Computed values

Calculations on adsorbed CH₃C(CH₃)N on Si-terminated CoSi₂(111) with rev-vdW-DF2 yield a shortest adsorbate-to-substrate N–Si bond distance of 1.77 angstrom, a shortest adsorbate-to-substrate N–Co bond distance of 1.94 angstrom, an adsorbate C–C bond length of 1.50 angstrom and a d(C–N) in the adsorbate of 1.29 angstrom.
With rev-vdW-DF2, we obtain for Hf(NEtMe)4 adsorbed on bare NiSi(010), in the setting Pnma, whose b is the shortest axis (molecular adsorption, coverage 0.44 nm⁻²) (remark: the thin slab distorts; the surface is metastable, as it has a lower form) a shortest N(adsorbate)-Si(surface) bond length of 1.95 angstrom.
Calculations on SiI2N(C(CH3)(NCH3))(CH3) adsorbed on Ru/Si-terminated CsCl-type RuSi(110) with rev-vdW-DF2 yield a shortest adsorbate-to-substrate N–Si bond distance of 1.91 angstrom, a shortest adsorbate-to-substrate Si–Ru bond distance of 2.29 angstrom, a shortest adsorbate-to-substrate I–Ru bond distance of 2.80 angstrom, a longest C-N bond length in the adsorbate of 1.47 angstrom, an adsorbate C–C bond length of 1.50 angstrom and a d(N–Si) in the adsorbate of 1.85 angstrom.
With r2SCAN+rVV10, we obtain for NF₃ on clean Si(100)-p(2×2) with buckled dimers (molecular adsorption, coverage 0.85 nm⁻²) (remark: at best metastable, as a reacted form is lower in r2SCAN+rVV10) a shortest N(adsorbate)-Si(surface) bond length of 2.25 angstrom and a largest Δd(F-N) on adsorption of -0.016 angstrom.